Calculated properties

HfNb2O8V [Pmmm] by DFT-PBEsol (remark: doubtful: the cell and its end members may not have kept one structure) => HfV3O8–HfNb3O8 mixing energy (Pmmm endmembers as reference) -36.05 meV/atom